{"formula": "monoclinic Li6YLuAs4 (lithium yttrium lutetium arsenide)", "sg": "C2/m, No. 12", "case": "(100) biaxial strain, ε = +1%", "xc": "PBEsol", "lowest optical phonon frequency at Γ (imaginary shown as negative) [cm⁻¹]": 83.17}
{"formula": "monoclinic Mg2PbI6 (magnesium lead iodide)", "sg": "C2/m, No. 12", "xc": "r2SCAN+rVV10", "lowest optical phonon frequency at Γ (imaginary shown as negative) [cm⁻¹]": 26.97}
{"formula": "monoclinic SrC2N2Se2", "sg": "C2/c, No. 15", "xc": "PBEsol", "lowest optical phonon frequency at Γ (imaginary shown as negative) [cm⁻¹]": 19.97, "mean high-frequency relative permittivity": 3.904, "n_avg (long-wavelength limit, mean over directions)": 1.976}
{"formula": "orthorhombic La2Ni2Al intermetallic", "sg": "Immm, No. 71", "xc": "HSE06", "lowest optical phonon frequency at Γ (imaginary shown as negative) [cm⁻¹]": 89.63}
{"formula": "inverse perovskite Ca3SnO", "case": "(111) biaxial strain, ε = +1.5%", "xc": "PBEsol", "lowest optical phonon frequency at Γ (imaginary shown as negative) [cm⁻¹]": 105.8}
{"formula": "Nb2VMn3", "sg": "P4/mmm", "xc": "SOGGA", "lowest optical phonon frequency at Γ (imaginary shown as negative) [cm⁻¹]": 104.7}
{"formula": "RbCl2", "sg": "C2/m", "case": "on the lattice of CsCl2", "xc": "PBEsol", "lowest optical phonon frequency at Γ (imaginary shown as negative) [cm⁻¹]": 22.32}
{"formula": "tetragonal PtS (platinum sulfide)", "sg": "P42/mmc, No. 131", "xc": "r²SCAN", "lowest optical phonon frequency at Γ (imaginary shown as negative) [cm⁻¹]": 108.8}
{"formula": "rhombohedral Ti2V2W3 intermetallic", "sg": "R-3m, No. 166", "xc": "PBEsol", "lowest optical phonon frequency at Γ (imaginary shown as negative) [cm⁻¹]": 113.9, "phonon resistivity ρph perpendicular to c at room temperature [μΩ cm]": 26.80, "phonon-limited resistivity along the c axis at room temperature [μΩ cm]": 27.16, "dimensionless electron–phonon coupling λel-ph": 0.772, "electronic mean free path at room temperature [nm]": 2.501}
{"formula": "TaPdAl", "sg": "I4mm", "xc": "HSE06", "lowest optical phonon frequency at Γ (imaginary shown as negative) [cm⁻¹]": 120.5}
{"formula": "monoclinic SbSeCl", "sg": "C2/m, No. 12", "case": "(100) biaxial strain, ε = +2%", "xc": "PET-MAD-S 1.6+D3(BJ) (machine-learned potential)", "lowest optical phonon frequency at Γ (imaginary shown as negative) [cm⁻¹]": 24.74}
{"formula": "tetragonal HfPd intermetallic", "sg": "P4/nmm, No. 129", "xc": "PBEsol", "lowest optical phonon frequency at Γ (imaginary shown as negative) [cm⁻¹]": 106.8}
{"formula": "monoclinic RbTlSb2S4", "sg": "C2, No. 5", "xc": "r²SCAN", "lowest optical phonon frequency at Γ (imaginary shown as negative) [cm⁻¹]": 20.17}
{"formula": "tetragonal AuInPd2 intermetallic", "sg": "P4/mmm, No. 123", "xc": "PBEsol", "lowest optical phonon frequency at Γ (imaginary shown as negative) [cm⁻¹]": 108.9}
{"formula": "rhombohedral Au2In2SnSb (gold indium tin antimonide)", "sg": "R3m, No. 160", "xc": "PET-OMAD-S (machine-learned potential)", "lowest optical phonon frequency at Γ (imaginary shown as negative) [cm⁻¹]": 25.88}
{"formula": "tetragonal MgLaCu intermetallic", "sg": "P4/nmm, No. 129", "xc": "PBEsol", "lowest optical phonon frequency at Γ (imaginary shown as negative) [cm⁻¹]": 68.05, "phonon resistivity ρph perpendicular to c at room temperature [μΩ cm]": 50.76, "phonon-limited resistivity along the c axis at room temperature [μΩ cm]": 140.8, "dimensionless electron–phonon coupling λel-ph": 0.764, "electronic mean free path at room temperature [nm]": 2.545}